At the rev-vdW-DF2//r2SCAN+rVV10 level, the reaction HF(g) → HF(surface, split or whole) on HF/4H-SiC(11-20) at 14.9 HF nm⁻², from the clean surface (cell area 1.07 nm²) (remark: r2SCAN+rVV10 missed its lab check on metals; a rebuilt layer, which a real surface needn't reach) shows a mean energy change of the reaction on going from zero to this coverage of -2.57 eV and an interval-averaged reaction energy (coverage from 11.2/nm² to the current coverage) of -1.52 eV.

At the (RPA+rSE)@PBEsol//r2SCAN+rVV10 level, the reaction HCl(g) → HCl(surface, split or whole) on otherwise bare In2O3(111) slab in the bixbyite structure carrying 6.8 adsorbed HCl per nm² (cell area 1.78 nm²) (remark: not checked against measurements; a rebuilt layer, which a real surface needn't reach) shows a mean energy change of the reaction on going from zero to this coverage of -1.42 eV.

According to r2SCAN+rVV10, the reaction HBr(g) → Br(surface) + 1/2 H2(g) on initially bare Si-Co-Si-trilayer-terminated CoSi2(111) after adsorption of 0.9 Br per nm² (cell area 1.10 nm²) (remark: not checked against measurements) has a mean energy change of the reaction on going from zero to this coverage of -1.37 eV.

According to HSE06//r2SCAN+rVV10, the reaction H2O(g) → O(surface) + H2(g) on H-terminated Ge(110) (one H per top Ge) with 1.5 O per nm² adsorbed (cell area 1.36 nm²) (remark: r2SCAN+rVV10 missed its lab check on metals) has a mean energy change of the reaction on going from zero to this coverage of 0.07 eV.